The Fe–Zr complex (Fe$_\text{Ga}$–Zr$_\text{Ga}$) in beta-gallia (charge +1, spin 5/2, on the Ga site with 6 O at a mean 2.00 Å and the Ga site with 6 O at a mean 2.00 Å, about C1 symmetry) was studied in DD-PBE0 on HSE06 geometries, where its net spin on all the Fe atoms equals 4.32 electrons, its net spin on all the Ga atoms equals 0.03 electrons, its net spin on all the O atoms equals 0.65 electrons and its net spin on all the Zr atoms equals 0.00 electrons.